Calculated properties

Task: estimate the HSE06+rVV10 on r2SCAN+rVV10 geometries result for one Ta atom on free-standing monolayer h-BN with a four-atom hole (one B and its three neighbours) (remark: the same calculation in r2SCAN+rVV10 missed its lab check).
Answer: binding energy at the most stable site, relative to the free atom (positive = bound) 3.83 eV, transition-state energy relative to the isolated atom, for passage through the sheet -3.81 eV, relative energy of the deepest site (zero: adatom on pristine sheet) -3.15 eV and ETS for penetration vs. adatom on the pristine sheet -3.13 eV

Q: What does r²SCAN give for oxygen on the nitrogen sublattice at a threading edge dislocation with b = 1/3⟨11-20⟩ in GaN in P63mc (Burgers vector 1/3⟨11-20⟩, line along [0001], glide plane (1-100), core structure: 5/7 ring, one defect per 10.4 Å of line) (remark: this method missed its lab check in Si)?
A: The E_bind to the dislocation, positive when bound, EF at 51% of Eg from the valence band maximum, q_core = 0 and q_bulk = +1 is 1.29 eV and the binding energy to the dislocation in charge state +1 (positive = attractive) is 1.02 eV.

Task: estimate the PBEsol on HSE06 geometries result for W on Si's site in 4H-SiC in P63mc (4H polytype, charge +1, spin 1/2, on the quasi-cubic site of Si, about Cs symmetry, nucleus: Si with 4 C at 1.88 to 1.91 Å, 3.17 Å from the atom with the most spin, mean of 2 alike).
Answer: site spin magnetisation (Voronoi-cell integration) 0.009 electrons

Task: estimate the HSE06 result for the Co_{Si} defect in diamond cubic Si (charge -2, spin 3/2, about Td symmetry, nucleus: Si with 4 Si at 2.35 to 2.36 Å, 5.94 Å from the atom with the most spin, mean of 12 alike) (remark: sensitive to the k-mesh).
Answer: site spin magnetisation (Voronoi-cell integration) 0.012 electrons, spin-up minus spin-down s occupation in the atom's PAW sphere 0.002 electrons and p-projected spin magnetization within the atom's PAW sphere 0.004 electrons

Task: estimate the r2SCAN-D4//ωB97X-D3(BJ) result for the electron-induced ion-pair dissociation of gaseous Ir(CO)3(NO) into CO⁺ and Ir(CO)2(NO)⁻ (remark: not checked against measurements).
Answer: thermochemical threshold Eth(0 K) 13.11 eV

Q: What does LDA give for polar orthorhombic (Pca21) ZrO2 with Ca on 3.12% of the cation sites and compensating vacancies on 1.56% of the O sites ((001) film at -1% biaxial strain, one quasi-random Zr31CaO63 cell, single domain, axis 1 the long one and 3 along the polarization as counted from fluorite) (remark: not checked against measurements)?
A: The d33,f along the film normal is -3.49 pm/V.

Task: estimate the r²SCAN result for NiAl (CsCl prototype), Σ3 (112)[1-10] symmetric tilt grain boundary, Ti on Ni site (segregation site: most open Ni, boundary area per solute atom = 0.80 nm²) (remark: not checked against measurements).
Answer: E_seg relative to a substitutional site in bulk NiAl (negative if bound) -0.67 eV

Task: estimate the transition-state theory on ωB97M-V//r2SCAN+rVV10 result for the reaction N-HfCl(NH2)2* + NH3 → N-Hf(NH2)3* + HCl (co-reactant's ligand exchange; following N-H* + HfCl4 → N-HfCl3* + HCl and then N-HfCl3* + NH3 → N-HfCl2(NH2)* + HCl and then N-HfCl2(NH2)* + NH3 → N-HfCl(NH2)2* + HCl; the grafted Hf is bonded to one N and three NH2 of the surface) on β-Si3N4(0001) with 6.0 NH2 and 6.0 NH per nm² (1.50 nm² cell) (remark: r2SCAN+rVV10 missed its lab check on barriers; the products lie above the transition state).
Answer: lg(r/s⁻¹) per free surface site, gas → TS, 1 Torr, 100 °C -3.8, lg(r/s⁻¹) per free surface site, gas → TS, 1 Torr, 200 °C -2.5, lg(r/s⁻¹) per free surface site, gas → TS, 1 Torr, 300 °C -1.7, lg(r/s⁻¹) per free surface site, gas → TS, 1 Torr, 400 °C -1.0, common logarithm of the rate constant in s⁻¹ for the adsorbed reactant to cross the barrier at 100 °C 0.6 and common logarithm of the rate constant in s⁻¹ for the adsorbed reactant to cross the barrier at 200 °C 2.9

Task: estimate the HSE06 result for Cr_ad on free-standing ML 2H-WSe2 (remark: a hybrid suits the metal reservoir poorly; not checked against measurements).
Answer: formation energy for charge state q = 0, with μ_Cr from body-centered cubic Cr 2.40 eV

Task: estimate the r2SCAN+rVV10 result for perovskite BaTiO3:Ga,Nb (1 Ga_Ti + 1 Nb_Ti per 8 f.u.) (minimum-energy configuration among those sampled, fully optimized, Cm symmetry, a ≤ b ≤ c in pseudocubic notation) (remark: not checked against measurements; includes local shifts around the defects).
Answer: mean Ti polar displacement ⟨ua⟩ 0.067 Å, average polar displacement of Ti along b 0.067 Å and c component of the average Ti polar displacement 0.119 Å

Q: What does r2SCAN with HSE06 band edges give for the Be_{Zn} defect in wurtzite ZnO?
A: The only stable charge state q is 0.00 e.

Q: What does ωB97M-V//ωB97X-D3(BJ) give for the gas-phase electron-impact dissociative ionization e + SiHFCl2 → SiHFCl⁺ + Cl + 2e (remark: not checked against measurements)?
A: The thermochemical threshold Eth(0 K) is 12.85 eV.

Task: estimate the r2SCAN+rVV10 result for the removal of one surface atom as MoF6(g) on MoS2 monolayer with an F adatom density of 11.5 nm⁻² (1.40 nm² supercell) (remark: not checked against measurements; a rebuilt layer, which a real surface needn't reach; an upper bound; its electronic state is in doubt).
Answer: removal energy at the easiest site found, with any ligands taken from the surface 3.43 eV

Task: estimate the DD-r2SCAN result for a nearest-neighbor V_{O}–V_{O} pair in monoclinic Ga2O3 (at O sites with 3 Ga neighbors (average 1.91 Å) and 4 Ga neighbors (average 2.01 Å), spin moment 1 μB in the +3 charge state and 0 μB in the +2 charge state, with the +2 charge state in a metastable structure) (remark: one charge is never the lowest (negative U); the pair isn't bound at some charges; such values missed their lab check).
Answer: structural relaxation energy of the q = +3 state from the atomic positions of the q = +2 state 1.45 eV, dimensionless Huang–Rhys coupling constant S for the defect relaxing in charge state +3 from its charge +2 geometry 46, effective vibrational energy ħΩ of the charge +3 state along the +3/+2 configuration coordinate 27 meV, structural relaxation energy of the q = +2 state from the atomic positions of the q = +3 state 1.46 eV, dimensionless Huang–Rhys coupling constant S for the defect relaxing in charge state +2 from its charge +3 geometry 57 and effective vibrational energy ħΩ of the charge +2 state along the +3/+2 configuration coordinate 22 meV

Task: estimate the ωB97M-V//ωB97X-D3(BJ) result for gaseous Ta(OMe)⁻ (quartet, anion of: methoxotantalum) (remark: the doublet is spin-contaminated, so the true gap may differ much).
Answer: relative electronic energy of the doublet state (quartet = 0) 0.44 eV

Task: estimate the a collision-limit estimate on r2SCAN-D4//PBE0-D3(BJ) result for the gas-phase reaction YCp3(NH2Me) → YCp3 + MeNH2 (remark: not checked against measurements).
Answer: maximum possible log10 k∞ at 200 °C, k∞ in s⁻¹ 8.7, maximum possible log10 k∞ at 300 °C, k∞ in s⁻¹ 10.2 and maximum possible log10 k∞ at 400 °C, k∞ in s⁻¹ 11.3

Q: What does HSE06 on r2SCAN geometries give for a Zn atom (neighbours O at 1.87, 1.96 and 1.98 Å; nearest metal Zn at 2.86 Å; 1.7 Å from the defect) with the most spin in its sphere at an O vacancy (charge +1; the missing O was bonded to 1 Ga and 3 Zn; nearest metals Zn at 1.7 Å, Zn at 1.9 Å, Zn at 2.2 Å, Zn at 2.9 Å and Ga at 2.9 Å) in amorphous phase of In-Ga-Zn-O with 1:3:6 cation stoichiometry (remark: not checked against measurements; a learned potential made the glass; the isotropic part lacks core polarization; this form is never the stable one in HSE06)?
A: The zinc-67 isotropic hyperfine constant is 174 MHz, the principal ⁶⁷Zn hyperfine coupling constant of smallest magnitude is 165 MHz, the intermediate-magnitude principal component of the zinc-67 hyperfine interaction is 167 MHz and the ⁶⁷Zn HFC tensor principal value of greatest magnitude is 191 MHz.

Q: What does r²SCAN give for an O atom (bonded to 2 In and 2 Ga at 2.04 to 2.22 Å) in amorphous In-Ga oxide (In:Ga = 3:1) (defect-free, quenched sample 1) (remark: such values missed their lab check; a learned potential made the glass)?
A: The electric quadrupole coupling constant C_Q of the O-17 nucleus is 1.45 MHz and the EFG tensor asymmetry is 0.85.

Task: estimate the r2SCAN+rVV10 result for a surface Ru atom (bonded to 6 Al and 4 Ru, and to 2 C of the adsorbate; 0.2 Å above the adsorbate-free surface's top heavy atom; one of 2 alike) beside intact adsorbed hexafluorobutadiene on pristine RuAl(110) (adsorbed at an areal density of 1.00/nm²) (remark: at best metastable, as a reacted form is lower).
Answer: minimum bond distance r_min(Ru–Al) 2.58 Å, distance from Ru to its farthest bonded Al neighbor 2.74 Å, smallest bonded Ru–Ru distance 2.96 Å, upper end of the Ru–Ru bond-length range 3.12 Å, smallest r(Ru–C) to the adsorbed species 2.08 Å and longest Ru–C bond length to the adsorbate 2.15 Å

Task: estimate the transition-state theory with Eckart tunneling on ωB97M-V//ωB97X-D3(BJ) result for the gas-phase abstraction Cu(iPr-amd) + OH → Cu(CH3CH(CH3)NC(CH2)NCH(CH3)CH3) + H2O (iPr-amd: N,N'-diisopropylacetamidinate) (remark: not checked against measurements; overstated, as the saddle lies below the reactants; the pair may be trapped as a complex).
Answer: log10 of the per-collision reaction probability at 100 °C in the high-pressure limit 0.0, log10 of the per-collision reaction probability at 200 °C in the high-pressure limit -0.1, log10 of the per-collision reaction probability at 300 °C in the high-pressure limit -0.5 and log10 of the per-collision reaction probability at 400 °C in the high-pressure limit -1.0

Task: estimate the LDA result for polar orthorhombic (Pca21) Hf0.5Zr0.5O2 with Sc on 6.25% of the cation sites and compensating vacancies on 1.56% of the O sites ((001) film at -3% biaxial strain, one quasi-random Hf15Zr15Sc2O63 cell, single domain, axis 1 the long one and 3 along the polarization as counted from fluorite) (remark: not checked against measurements; functionals disagree widely).
Answer: piezoelectric stress constant e33 -0.49 C/m²

Q: What does r2SCAN-D4//ωB97X-D3(BJ) give for gaseous MoH2 (name: molybdenum dihydride) (remark: not checked against measurements)?
A: The ionisation energy (vertical) is 8.42 eV, the adiabatic ionisation energy to the rearranged cation is 7.32 eV, the vertical EA is 0.34 eV, the adiabatic electron affinity Eea is 0.97 eV and the VDE of the anion is 2.40 eV.

Q: What does B3LYP-D4/C-PCM give for the sixth intermediate in the aqueous cleavage of the Si-N bond of Si(NH2)3-NHSi(OH)3 (a cluster model of silicon nitride) by HF with H3O⁺ (3 further explicit waters, etchant at 1 mol/L, its parts already together, associative path; at this point: adduct)?
A: The Si–N distance to the leaving group is 1.939 Å.

Task: estimate the PBE0-D3(BJ)/SMD//B3LYP-D4 result for the aqueous cleavage of the Si-O bond of Si(OH)2-O in the ring Si(OH)2O(Si(OH)2O)3 (a cluster model of SiO2) by HF with H3O⁺ (3 further explicit waters, etchant at 1 mol/L, its parts already together, associative path) (remark: this method missed its lab check).
Answer: relative Gibbs energy of the pre-reactive complex (25 °C, separated reactants as zero) 1.9 kJ mol⁻¹, Gibbs free energy of the first transition state (Si-F bond formation and H transfer) relative to the separated reactants at 25 °C 45.6 kJ mol⁻¹, Gibbs free energy at 25 °C of adduct intermediate Int1 referenced to the infinitely separated reactants 23.8 kJ mol⁻¹, Gibbs energy ΔG of the 2nd intermediate (addition complex) relative to the infinitely separated reactants at 25 °C 29.0 kJ mol⁻¹, free energy of the H-transfer transition state TS3 relative to the isolated reactants at 25 °C 45.7 kJ mol⁻¹ and Gibbs energy of the third reaction intermediate (adduct) minus the summed Gibbs energies of the individual reactants at 25 °C 37.6 kJ mol⁻¹

Q: What does B3LYP-D4/C-PCM give for the third transition state in the aqueous cleavage of the Si-O bond of Si(CH3)(OH)2-OSiH3 (a cluster model of a low-k organosilicate) by HF with H3PO4 (3 further explicit waters, etchant at 1 mol/L, its parts already together, associative path; at this point: Si-O breaks)?
A: The Si–O distance to the leaving group is 2.321 Å and the magnitude of the imaginary vibrational frequency is 118 1/cm.

Task: estimate the r2SCAN ΔSCF result for a Ga atom (neighbours O at 1.82, 1.82, 1.85 and 1.90 Å; nearest metal Zn at 3.25 Å; 3.27 Å from the defect) at interstitial H (charge +1; as a hydroxyl; nearest metals Ga at 2.5 Å, Ga at 2.7 Å, In at 2.8 Å, Ga at 3.3 Å and Ga at 3.9 Å) in InGaZnO4 (amorphous, low density, 4.75 g/cm³) (remark: not checked against measurements; a learned potential made the glass; includes a lasting rearrangement of the glass; without the cell's charged background, about 0.2 eV higher per unit of positive charge).
Answer: ΔEB(Ga 2p) with respect to the pristine-film Ga average -0.32 eV

Task: estimate the r2SCAN with HSE06 band edges result for the Mo_{Ta} defect in B-Ta2O5 (under the most favourable growth conditions for the dopant, Δμ_Mo = -1.09 eV and Δμ_Ta = -4.25 eV relative to the elemental phases) (remark: not converged with the cell's size; not checked against measurements).
Answer: defect formation energy at the valence band maximum (q = -3) 12.50 eV

Task: estimate the rev-vdW-DF2 result for the reaction CH3C(C)CH* → CH3CC* + CH* on Al-terminated γ-TiAl(110) (remark: this method missed its lab check).
Answer: reaction barrier measured from the adsorbed reactant 0.47 eV

Task: estimate the LAK with a full core hole on r2SCAN geometries result for an O atom (neighbours In at 2.13 Å (which has 5 O), Ga at 2.16 Å (5 O), In at 2.22 Å (5 O), In at 2.27 Å (5 O)) in amorphous phase of In-Ga-Zn-O with 3:1:1 cation stoichiometry (sample 2, generated by quenching, no defect introduced, smeared by 1 eV, energy axis anchored to the peak position measured for ZnO) (remark: not checked against measurements; a learned potential made the glass).
Answer: cross section at the 1st of 4 maxima in the O K-edge NEXAFS spectrum 1.09 Mb, oxygen K-edge photoabsorption cross section at peak 2 of 4 0.53 Mb, O K-edge XANES peak cross-section (peak 3 of 4) 0.75 Mb and O K-edge XAS peak cross-section (peak 4 of 4) 0.35 Mb

Q: What does r2SCAN with HSE06 band edges give for interstitial Pd in hexagonal La2O3 in P-3m1 (remark: a lower state may be missing; such peaks were too low in GaN)?
A: The emission maximum assuming radiative hole capture by a center of charge 0 is 1.09 eV.

Task: estimate the optB88-vdW//r2SCAN+rVV10 result for the reaction O-H* + MoCl5 → O-MoCl4* + HCl at a full inhibitor layer of acetic acid (bound by AcOH + OH* → C2H3O2* + H2O; 5.4 per nm²) on a-Al2O3 with an OH site density of 7.2 sites/nm² (surface cell area 1.11 nm²) (remark: not checked against measurements; a higher saddle may lie on the way; a surface atom is drawn up, over an unknown barrier; an unconfirmed saddle; one patch of a glass that a learned potential made; other bonds change too; the reference layer relaxed to a lower form; the slab has a lower form).
Answer: transition-state energy relative to the separated reactants 1.49 eV, barrier height measured from the adsorbed state 2.73 eV and change in transition-state energy due to the inhibitor (inhibited − uninhibited, most favorable site on each) 2.72 eV

Task: estimate the optB88-vdW//rev-vdW-DF2 result for the reaction Ti(CH3CH(CH3)O)2(NH2)* → Ti(CH3CH(CH3)OH)(CH3CH(CH3)O)(NH)* on N/Ti-terminated TiN(100) (remark: this method puts whole depositions too far uphill).
Answer: reaction energy for separately adsorbed reactants and products 1.68 eV